Simulation summary

Formula, Space group, System, Theory, Result
IrSi, Pnma, "Sb migration by the interstitial mechanism, axes b < a < c", r2SCAN, QTAIM charge of Sb in the ground-state configuration 0.77 e; Sb magnetic moment in the lowest-energy configuration 0 Bohr magnetons; relaxation volume Ω_rel of the lowest-energy state 24.4 Å3; closest Sb-Ir contact in the lowest-energy structure 2.57 Å; closest Sb-Si contact in the lowest-energy structure 2.84 Å
Ni2Si, Pnma, "added Sb atom, having taken the site of one Si, which it pushed off", r2SCAN, net Bader charge of antimony 0.36 e; local magnetic moment on Sb 0 Bohr magnetons; relaxation volume 28.2 Å3; shortest antimony-nickel distance 2.41 Å; shortest antimony-silicon distance 3.07 Å
TiN, Fm-3m, "antimony diffusion by exchange with a vacancy, substitutional on the Ti site, paired with V_Ti", r2SCAN, q_Bader(Sb) at the transition state 2.26 e; magnetic moment of Sb at the transition state 0 Bohr magnetons; saddle-point relaxation volume 11.3 Å3; d_min(Sb-N) at the TS 2.06 Å
ZrC, Fm-3m, "antimony diffusion by exchange with a vacancy, substitutional on the C site, paired with V_C", r2SCAN, q_Bader(Sb) at the transition state -0.58 e; magnetic moment of Sb at the transition state 0 Bohr magnetons; saddle-point relaxation volume 30.0 Å3; d_min(Sb-C) at the TS 2.12 Å; d_min(Sb-Zr) at the TS 2.62 Å